Calculated properties

We ran r2SCAN+rVV10 on a freestanding (101)-oriented HfO₂ thin film 8 cation layers thick, cut from the ferroelectric orthorhombic Pca2_1 phase (polar along c, each face carrying 3 H₂O per 36 Å² surface cell) (remark: not checked against measurements) and found that its ΔE_bulk of the parent phase relative to the m-phase (P21/c) is 44.8 meV per cation. We ran r2SCAN on r2SCAN+rVV10 geometries on a (111)-cut slab of cubic ZrO₂ (P-43m) with 5 cationic layers and vacuum on both sides (HF uptake: 1 per 45 Å² per face) (remark: not checked against measurements) and found that its ΔE_bulk of the parent phase relative to the m-phase (P21/c) is 112.2 meV per cation. We ran HSE06 on r2SCAN+rVV10 geometries on a freestanding (111)-oriented Hf₀.₅Zr₀.₅O₂ thin film 2 cation layers thick, cut from the ferroelectric orthorhombic Pca2_1 phase (polar c axis, alternating Hf/Zr planes, (1×2) surface cell, 1 O²⁻ added to the positive face and as many removed from the negative face per 91 Å²) (remark: not checked against measurements) and found that its ΔE_bulk of the parent phase relative to the m-phase (P21/c) is 66.5 meV per cation.